Computed values

crystal & space group & case & functional & remark & surface formation energy [J m-2] \\
\hline
NaCl-type BaSe & - & (001) slab, 9.9 Å film & PET-OMat-S (machine-learned potential) & - & 0.29 \\
NaCl-type SnAs & - & (001) slab, 11.4 Å film & SevenNet-0 (machine-learned potential) & - & 0.18 \\
TaCu & P-6m2 & (11-20) slab, 7.0 Å film & EAM (force field) & - & 2.13 \\
NiAl7 & P-6m2 & (11-20) surface, 5.7 Å film & DFT-PBE & doubtful: it includes the strain energy of another functional's geometry & 1.08 \\
Si3CGe2 & P3m1 & (11-20) slab, 3.6 Å film & DFT-PBEsol & - & 0.59 \\
Ta2O5 & Cmmm & (010) slab, 6.5 Å film & SevenNet-l3i5 (machine-learned potential) & - & 0.71 \\
ordered Hf0.5Ti0.5O2 & I-4m2 & (100) slab, 3.9 Å film & DFT-PBEsol & - & 0.73 \\
Hf4PtCd & C2/m & (100) slab, 22.6 Å film & PET-OMat-S (machine-learned potential) & - & 2.09 \\
Al3PAs2 & I-4m2 & (100) slab, 7.9 Å film & DFT-r2SCAN & doubtful: it includes the strain energy of another functional's geometry & 0.91 \\
ordered Sc0.8Al0.2N & I4/mmm & (110) slab, 4.5 Å film & PET-MAD-S 1.6 (machine-learned potential) & - & 1.31 \\
ordered Ga0.75Al0.25N & Cm & (010) slab, 6.3 Å film & DFT-r2SCAN & doubtful: it includes the strain energy of another functional's geometry & 2.06 \\
ordered In0.25Ga0.5Al0.25P & Cm & (010) slab, 7.8 Å film & DFT-PBEsol & - & 0.72 \\